First-principles data

DFT (LDA) gives a neutral W-on-Te antisite in a sheet of WSTe (48-atom cell) a net spin magnetisation per cell of 2 μB and a maximum atom-resolved spin moment of 1.179 μB.

hybrid DFT (HSE06) gives SrIrSi [P4/nmm] a computed E_g of 0.00 eV.

rVV10 gives Cl substituting for S (site 3 of 4) in TaReS4 [P-1] (1 in 24) a density of states within about 0.4 eV of the Fermi energy of 0.289 states/eV per atom.

hybrid DFT (HSE06) predicts that the RuCo4Si5(101) surface [P4/mmm] (11.1-Å-thick slab) has a magnetic moment per atom of 0.30 μ_B/atom.

DFT (LDA) predicts that the CdAs2(001) surface [P41212] (15.5-Å-thick slab) has a valence band maximum below the vacuum level of 4.82 eV.

DFT (LDA) predicts that a sheet of 4H-PbI2 [P63mc] (4 layers) has an E_vac − E_CBM of 4.30 eV.

DFT-PBEsol predicts that the (11-20) surface of Mo2Ru3Ni [P3m1] (6.8 Å film) has an electron work function of 4.33 eV.

GAM gives the CoPt3Ni2(010) surface [Cmmm] (17.0-Å-thick slab) a magnetic moment per atom of 0.82 μ_B/atom.